Calculated properties

Formula; Case; Functional; Remark; Result
fourth transition state in the aqueous cleavage of the Si-N bond of Si(NHSiH3)2F-NHSiH3 (a cluster model of silicon nitride) by acid hydrolysis with H3O⁺; "3 further explicit waters, etchant at 1 mol/L, associative path; at this point: Si-N breaks"; ωB97M-V/SMD//B3LYP-D4; -; "Wiberg bond order (WBO) of the silicon–nitrogen bond to the leaving group 0.16; IAO net charge q(Si) of the central atom 1.87 e; IAO partial charge of the leaving nitrogen atom -0.99 e"
third intermediate in the aqueous cleavage of the Si-N bond of Si(NH2)(OH)2-N(SiH3)2 (a cluster model of silicon nitride) by HF2⁻; "3 further explicit waters, etchant at 1 mol/L, associative path; at this point: adduct"; ωB97M-V/SMD//B3LYP-D4; -; "Wiberg bond order (WBO) of the silicon–nitrogen bond to the leaving group 0.38; IAO net charge q(Si) of the central atom 1.86 e; IAO partial charge of the leaving nitrogen atom -1.14 e"
first transition state in the aqueous cleavage of the Si-N bond of SiF3-NHSiH3 (a cluster model of silicon nitride) by HF2⁻ with NH4⁺; "3 further explicit waters, etchant at 1 mol/L, its parts already together, associative path; at this point: Si-F forms"; ωB97M-V/SMD//B3LYP-D4; the vibrations don't confirm a saddle; "Wiberg bond order (WBO) of the silicon–nitrogen bond to the leaving group 0.86; IAO net charge q(Si) of the central atom 2.07 e; IAO partial charge of the leaving nitrogen atom -1.22 e"
first transition state in the aqueous cleavage of the Si-N bond of Si(NH2)2(OH)-N(SiH3)2 (a cluster model of silicon nitride) by water; "3 further explicit waters, in pure water, associative path; at this point: Si-O forms and 2 H transfers"; ωB97M-V/SMD//B3LYP-D4; -; "Wiberg bond order (WBO) of the silicon–nitrogen bond to the leaving group 0.65; IAO net charge q(Si) of the central atom 1.74 e; IAO partial charge of the leaving nitrogen atom -1.35 e; Si-O Wiberg bond order (forming bond) 0.30"
third intermediate in the aqueous cleavage of the Si-N bond of Si(NH2)3-NHSiH3 (a cluster model of silicon nitride) by water (helped by acetic acid); "3 further explicit waters, etchant at 1 mol/L, associative path; at this point: adduct"; ωB97M-V/SMD//B3LYP-D4; -; "Wiberg bond order (WBO) of the silicon–nitrogen bond to the leaving group 0.43; IAO net charge q(Si) of the central atom 1.72 e; IAO partial charge of the leaving nitrogen atom -0.94 e; new-bond Si–O Wiberg index 0.70"
sixth transition state in the aqueous cleavage of the Si-N bond of Si(NH2)3-N(SiH3)2 (a cluster model of silicon nitride) by water (helped by NH4⁺); "3 further explicit waters, etchant at 1 mol/L, associative path; at this point: H transfer"; ωB97M-V/SMD//B3LYP-D4; -; "Wiberg bond order (WBO) of the silicon–nitrogen bond to the leaving group 0.42; IAO net charge q(Si) of the central atom 1.72 e; IAO partial charge of the leaving nitrogen atom -1.09 e"
third intermediate in the aqueous cleavage of the Si-N bond of SiF3-NHSiH3 (a cluster model of silicon nitride) by water (helped by acetic acid); "3 further explicit waters, etchant at 1 mol/L, associative path; at this point: adduct"; ωB97M-V/SMD//B3LYP-D4; -; "Wiberg bond order (WBO) of the silicon–nitrogen bond to the leaving group 0.45; IAO net charge q(Si) of the central atom 2.00 e; IAO partial charge of the leaving nitrogen atom -0.95 e; new-bond Si–O Wiberg index 0.74"
fifth intermediate in the aqueous cleavage of the Si-N bond of Si(NHSiH3)2F-NHSiH3 (a cluster model of silicon nitride) by water (helped by NH4⁺); "3 further explicit waters, etchant at 1 mol/L, associative path; at this point: adduct"; ωB97M-V/SMD//B3LYP-D4; -; "Wiberg bond order (WBO) of the silicon–nitrogen bond to the leaving group 0.44; IAO net charge q(Si) of the central atom 1.78 e; IAO partial charge of the leaving nitrogen atom -0.94 e; new-bond Si–O Wiberg index 0.67"